Calculated properties

Crystal & Case & Method & Remark & log₁₀[k(25 °C)/s⁻¹] for reaction from the adsorbed complex & log₁₀[k(250 °C)/s⁻¹] for reaction from the adsorbed complex & log₁₀[k(600 °C)/s⁻¹] for reaction from the adsorbed complex \\
\hline
α-SiO2 (quartz) (10-10) with 7.6 vicinal Si–OH per nm² & etch step (*O)3Si(OH) + HF(g) + H2O(g) → (*O)2SiF(OH) + *OH + H2O(g) (HF breaking the Si-O back bond, with H2O as the proton's relay), lateral cell size: 1.31 nm² & transition-state theory on r2SCAN+rVV10 & this method missed its lab check on barriers; a higher saddle may lie on the way & -19.8 & -6.1 & 1.2 \\